{"compound": "trigonal Hg6SSe5", "space_group": "P3m1", "method": "PET-OMat-S (machine-learned potential)", "elastic stiffness constant C44 [GPa]": 13.10, "ν (Hill average)": 0.340, "speed of sound (longitudinal, polycrystalline) [km s⁻¹]": 2.861, "isotropic aggregate VS [km s⁻¹]": 1.408, "θD from elastic constants [K]": 151.2}
{"compound": "rhombohedral ordered Cd0.75Zn0.25S0.75Se0.25", "space_group": "R3m", "method": "PET-OMat-S (machine-learned potential)", "elastic stiffness constant C44 [GPa]": 17.54, "ν (Hill average)": 0.333, "speed of sound (longitudinal, polycrystalline) [km s⁻¹]": 4.128, "isotropic aggregate VS [km s⁻¹]": 2.064, "θD from elastic constants [K]": 234.4}